Computed values

formula	space group	system	method	result
Sr3Ga3Ge2SbO14	P321, no. 150	121Sb Mössbauer spectroscopy	r2SCAN	Sb isomer shift δ (vs. InSb) 8.26 mm/s; electric quadrupole interaction parameter eQV_zz for antimony 1.92 mm/s; Vzz at the Sb nucleus -4.39 ×10²¹ V/m²; EFG asymmetry (Sb) 0.00
BaZr2F11	Ibam, no. 72	-	HSE06	calculated energy gap for one spin direction 8.53 eV
BaPtAl4	Pmma, no. 51	-	r2SCAN	ρλ figure of merit along the worst transport axis 47.6 ×10⁻¹⁶ Ω m²
Ta3Mo	Immm, no. 71	-	r2SCAN	calculated bandgap 0.0 eV
Y2NiFeO6	P2_1/c, no. 14	-	r²SCAN+U	Vzz at the Y nucleus -6.79 ×10²¹ V/m²; EFG asymmetry (Y) 0.25; Vzz at the Ni nucleus 1.67 ×10²¹ V/m²; EFG asymmetry (Ni) 0.16; size of the Ni NMR quadrupolar coupling CQ 6.55 MHz; highest NQR transition frequency for Ni 3.29 MHz
RbLa2CuSe3S	Cmcm, no. 63	-	r²SCAN+rVV10	dNN(Cu–S) 2.43 Å; dNN(Cu–Se) 2.46 Å; dNN(La–S) 2.81 Å; dNN(La–Se) 2.96 Å; dNN(Rb–S) 3.36 Å
La2Au3Si	Fmmm, no. 69	-	r2SCAN	volume-specific absorption cross-section σ_abs/V of a small sphere in H₂O (400–700 nm) 26 μm²/μm³; volume-specific absorption cross-section σ_abs/V of a small sphere in H₂O (700–1350 nm) 6.1 μm²/μm³
YScRh2	P4/mmm	-	r2SCAN	average interband dielectric loss factor ε″ over the 800–2500 nm band 35
La4CoGa	C2/c	-	r2SCAN	bulk modulus under hydrostatic loading 23.9 GPa
Ba3In2NpO9	P-3m1, no. 164	-	r²SCAN+U	total magnetic moment per atom 0.0 μB per atom
Mg6InSn2	Immm, no. 71	-	r2SCAN	bulk elastic modulus 46 GPa
Ag3ScF7	Cm	-	r2SCAN	total magnetic moment per atom 0.1 μB per atom
Sr2ZnReO6	I4/m	-	r2SCAN	dNN(Re–O) 1.90 Å; dNN(Zn–O) 2.07 Å; dNN(Sr–O) 2.60 Å
CuInTiS3	P2_1/m, no. 11	-	r2SCAN	hole effective mass mh* at 9° from [100] 0.39 mₑ; m* of holes at 9° from the normal to (001) 0.70 mₑ; hole mass along the b-axis 1.3 mₑ
CsTl2HgCl5	I4/mcm, no. 140	-	r²SCAN+rVV10	electron occupation of the 5p subshell per cesium atom 6.0; occupied Cs 5p band center relative to the valence band maximum -6.72 eV; electron occupation of the 6s subshell per thallium atom 1.9; occupied Tl 6s band center relative to the valence band maximum -3.16 eV; electron occupation of the 6p subshell per thallium atom 0.8; electron occupation of the 5d subshell per mercury atom 10
Na2Cr2PaS6	C2/m, no. 12	-	r2SCAN	mean Bader basin volume V_Bader of Na 9.5 Å³; mean Bader basin volume V_Bader of Cr 10.3 Å³; mean Bader basin volume V_Bader of Pa 18.6 Å³; mean Bader basin volume V_Bader of S 29.3 Å³
Sc3Cu2Ga9	Immm, no. 71	-	r2SCAN	ε″ (interband, 3 eV) 21; ε″ (interband, 5 eV) 8.7
CoRh3	Imm2, no. 44	-	r2SCAN	D(EF) 1.03 per eV per atom
BaCu2SnSeS3	P1, no. 1	-	r²SCAN+rVV10	electron occupation of the 5p subshell per barium atom 6.0; occupied Ba 5p band center relative to the valence band maximum -12.89 eV; electron occupation of the 3d subshell per copper atom 9.7; occupied Cu 3d band center relative to the valence band maximum -1.75 eV; electron occupation of the 5s subshell per tin atom 1.2; occupied Sn 5s band center relative to the valence band maximum -8.75 eV
MoRh5Pt6	Immm, no. 71	-	r2SCAN	D(EF) 1.18 per eV per atom
BaRh2Sb2	P4/nmm, no. 129	-	r2SCAN	D(EF) 0.66 per eV per atom
Ho5Bi3	Pnma	-	r²SCAN+rVV10	Ho 5d PDOS at EF (states/eV/Ho atom) 0.90; Bi 6s PDOS at EF (states/eV/Bi atom) 0.007; Bi 6p PDOS at EF (states/eV/Bi atom) 0.095
K2Pb3F8	C2/m, no. 12	-	r2SCAN	volume per atom 22 Å³ per atom
CoP3O9	P-1, no. 2	-	r²SCAN+U	mean Bader basin volume V_Bader of Co 7.7 Å³; mean Bader basin volume V_Bader of P 2.8 Å³; mean Bader basin volume V_Bader of O 15.4 Å³
Y6Ag16Al7	Fm-3m, no. 225	-	r2SCAN	D(EF) 0.44 per eV per atom
Ca2CoZrO6	P2_1/c, no. 14	-	HSE06	calculated lowest direct bandgap 2.75 eV
Li2SrPbCl6	R3	-	r²SCAN shifted to the HSE06 gap with spin–orbit coupling	RI at 589 nm (polarization ⊥ c) 1.93; c-axis refractive index at 589 nm 1.88
TaVP	P-62m	-	r2SCAN	unscreened plasma energy of the conduction electrons 2.16 eV; minimum principal-axis bare plasma energy ħω_p,min 1.99 eV; ħω of the lowest plasmon 22.27 eV; percentage of solar radiation absorbed by an opaque slab 40 %; luminous transmittance of a 10 nm thick film 13 %; bandwidth of hyperbolic dispersion 0.00 eV
CuAlCOCl4	P-1, no. 2	-	r²SCAN+rVV10	mean Bader basin volume V_Bader of Cu 14.3 Å³; mean Bader basin volume V_Bader of Al 4.6 Å³; mean Bader basin volume V_Bader of C 11.9 Å³; mean Bader basin volume V_Bader of O 18.8 Å³; mean Bader basin volume V_Bader of Cl 32.5 Å³
SrPb	Cmcm, no. 63	-	r2SCAN	volume-specific absorption cross-section σ_abs/V of a small sphere in H₂O (400–700 nm) 13 μm²/μm³; volume-specific absorption cross-section σ_abs/V of a small sphere in H₂O (700–1350 nm) 3.8 μm²/μm³
Sr3Zn	Pnma, no. 62	-	r2SCAN	D(EF) 0.81 per eV per atom
cobalt triantimonide (CoSb3)	Im-3, no. 204	-	r2SCAN	dNN(Co–Sb) 2.53 Å